LDA predicts that Sr₃CdIrO₆ (R3̄c, #167) (-1.6% biaxial strain in the (0001) plane) has a largest local spin magnetic moment μ_spin of 0.229 Bohr magnetons and a mean in-plane stress (negative in compression) of -3.902 GPa. LDA predicts that K₆IrCrF₁₂ (R3̄m, #166) (at 4 GPa) has a largest local spin magnetic moment μ_spin of 2.679 Bohr magnetons.